First-principles data

Q: What does r2SCAN with broken-symmetry determinants give for OV (q = 0) in 3C-SiC with strain components (+2%, +2%, −2%)?
A: The triplet-to-singlet excitation energy is 0.17 eV.